First-principles data

| crystal | symmetry | system | method | frequency below which heat is carried (50%) [cm-1] | frequency below which heat is carried (90%) [cm-1] |
|---|---|---|---|---|---|
| Ca1 Se2 | I4/mcm | at 600 K | r²SCAN | 62 | 127 |
| Hf1 O6 Pd1 Sr2 | P2_1/c | at 300 K | r²SCAN | 63 | 267 |
| Li8 O6 Sn1 | R-3 | at 300 K | r²SCAN | 86 | 213 |
| Hf1 S2 | Fd-3m | at 300 K | r²SCAN | 35 | 69 |
| ilmenite-type CaSnO3 | - | at 600 K | r²SCAN | 68 | 207 |
| Ca1 H1 I1 | P4/nmm | at 600 K | r2SCAN+rVV10 | 43 | 122 |
| Zn2TiO4 | P4322 | at 300 K | r²SCAN | 53 | 90 |
| Cu3Au-type MnNi3 | - | at 300 K | r²SCAN | 162 | 221 |
| YI3 | R-3 | at 300 K | r2SCAN+rVV10 | 25 | 61 |
| Ca3Te2S | P-3m1 | at 600 K | r2SCAN+rVV10 | 51 | 141 |
| Cu2 S5 Sr2 Zr1 | C2/m | at 300 K | r²SCAN | 54 | 135 |
| ordered PtSe0.25S0.75 | P-4m2 | at 300 K | r²SCAN | 57 | 121 |
| La2 O4 Zn1 | Pnma | at 600 K | r²SCAN | 40 | 129 |
| Ca2 Hf1 O6 Ti1 | P2_1/c | at 600 K | r²SCAN | 75 | 284 |
| Bi2 Ca3 | P-3m1 | at 600 K | r2SCAN+rVV10 | 27 | 69 |
| As4 Ge1 Hg2 Si1 | I-4 | at 300 K | r2SCAN+rVV10 | 35 | 105 |
| Al1 P3 Sr3 | Cmce | at 600 K | r2SCAN+rVV10 | 38 | 92 |
| EuPS3 | P21/c | at 300 K | r²SCAN | 27 | 53 |
| La3 O6 Pd1 | R-3 | at 300 K | r²SCAN | 45 | 130 |
| Ca2 Ge1 Mg2 Si1 | P4mm | at 300 K | r²SCAN | 75 | 175 |